Calculated properties

Within LDA, the (10-10) facet of wurtzite LiBr (14.3 Å thin film) is found to have a conduction band minimum below the vacuum level of 2.84 eV. The (100) facet of tetragonal lead selenide (PbSe2) (space group I4/mcm) (12.8 Å thin film) was studied in HSE06, where its conduction band minimum below the vacuum level equals 4.59 eV. A sheet of monoclinic W2SeTe3 (space group P2/m) (1 ML) was studied in r2SCAN+rVV10 (remark: doubtful), where its conduction band minimum below the vacuum level equals 3.83 eV. The (001) facet of monoclinic rubidium mercury bromide (RbHgBr3) (space group C2/m) (10.2 Å thin film) was studied in PBEsol, where its conduction band minimum below the vacuum level equals 3.88 eV. The (11-20) surface of In3AlAs4 (space group P3m1) (4.2 Å film) was studied in PBEsol, where its conduction band minimum below the vacuum level equals 3.63 eV. The (010) facet of monoclinic barium silver bismuth telluride (BaAgBiTe3) (space group P21/m) (6.8 Å thin film) was studied in PBEsol, where its conduction band minimum below the vacuum level equals 3.62 eV. The (010) surface of Pb3CdSnTe5 (space group Cm) (6.7 Å film) was studied in PBEsol, where its conduction band minimum below the vacuum level equals 4.31 eV. A sheet of rhombohedral TaSe2H (space group R3m) (3-layer) was studied in LDA (remark: doubtful), where its conduction band minimum below the vacuum level equals 4.05 eV. Within r2SCAN, the (001) facet of tetragonal lithium calcium arsenide (LiCaAs) (space group P4/nmm) (13.7 Å thin film) is found to have a conduction band minimum below the vacuum level of 1.35 eV. Within optPBE-vdW, the (100) surface of CsRbSb2S4 (space group C2) (7.9 Å film) is found to have a conduction band minimum below the vacuum level of 2.24 eV. Within HSE06+D3, a sheet of ZrSn2S2Se4 (space group C2/m) (2 layers) is found to have a conduction band minimum below the vacuum level of 5.43 eV. The (11-20) facet of rhombohedral indium gallium arsenide (In4GaAs5) (space group R3m) (6.4 Å thin film) was studied in HSE06, where its conduction band minimum below the vacuum level equals 4.31 eV. Within HSE12s, the (100) facet of orthorhombic intermetallic LiCaBi (space group Pnma) (3.8 Å thin film) is found to have a conduction band minimum below the vacuum level of 1.90 eV. The (11-20) facet of rhombohedral lead cadmium tin selenide (Pb2Cd2SnSe5) (space group R-3m) (8.4 Å thin film) was studied in PBEsol, where its conduction band minimum below the vacuum level equals 3.86 eV. The (100) surface of K2SnBr4 (space group C2/m) (18.6 Å film) was studied in optB88-vdW, where its conduction band minimum below the vacuum level equals 2.67 eV. The (010) facet of monoclinic SnAuSbTe3 (space group P21/m) (8.6 Å thin film) was studied in WC, where its conduction band minimum below the vacuum level equals 4.14 eV. The (110) facet of cubic cesium sodium chromium fluoride (Cs2NaCrF6) (space group Fm-3m) (6.1 Å thin film) was studied in r2SCAN+rVV10, where its conduction band minimum below the vacuum level equals 1.77 eV. The (001) surface of SnGeO4 (space group C2/m) (14.8 Å film) was studied in LDA, where its conduction band minimum below the vacuum level equals 6.08 eV. A sheet of Ta3CSe3 was studied in HSE06, where its conduction band minimum below the vacuum level equals 4.76 eV. The (110) facet of cubic AgSbTe2 (space group Fd-3m) (12.0 Å thin film) was studied in r2SCAN, where its conduction band minimum below the vacuum level equals 4.03 eV. Within HSE06, a neutral tellurium-on-indium antisite defect in a sheet of gold indium telluride (AuInTe2) (32 atoms per supercell) is found to have a conduction band minimum below the vacuum level of 4.20 eV. The (101) facet of tetragonal barium gadolinium palladium oxide (BaGd2PdO5) (space group P4/mbm) (6.5 Å thin film) was studied in r2SCAN, where its conduction band minimum below the vacuum level equals 3.00 eV. Within PBEsol, the (100) facet of double perovskite CuIrSr2O6 (5.3 Å thin film) (remark: not the ground state) is found to have a conduction band minimum below the vacuum level of 4.44 eV. Within r2SCAN-L, a sheet of hexagonal BiSeBr (space group P63mc) (4-layer) (remark: doubtful) is found to have a conduction band minimum below the vacuum level of 5.74 eV. Within HISS, a sheet of monoclinic titanium molybdenum sulfide (TiMo2S6) (space group Cm) (2-layer) (remark: doubtful) is found to have a conduction band minimum below the vacuum level of 6.08 eV. A sheet of ZrS2Br2 was studied in WC, where its conduction band minimum below the vacuum level equals 4.58 eV. Within PBEsol, the (010) surface of Cu2GeO3 (space group Cc) (5.3 Å film) is found to have a conduction band minimum below the vacuum level of 5.02 eV. The (100) surface of AgInS2 (space group Pmn21) (6.2 Å film) was studied in PBEsol+D3(BJ), where its conduction band minimum below the vacuum level equals 4.48 eV. The (100) surface of CdSnZn2Te4 (space group I-4) (16.3 Å film) was studied in HISS+SOC, where its conduction band minimum below the vacuum level equals 4.19 eV. The (010) facet of monoclinic strontium silver bismuth selenide (SrAgBiSe3) (space group P21/m) (6.3 Å thin film) was studied in rev-vdW-DF2, where its conduction band minimum below the vacuum level equals 3.99 eV. Within HSE06, the (11-20) facet of rhombohedral rubidium manganese mercury chloride (Rb2MnHgCl6) (space group R-3) (10.9 Å thin film) (remark: not the ground state) is found to have a conduction band minimum below the vacuum level of 3.80 eV. Within r2SCAN+D3(BJ), the (010) surface of IrAsTe (space group Pca21) (12.3 Å film) is found to have a conduction band minimum below the vacuum level of 4.43 eV.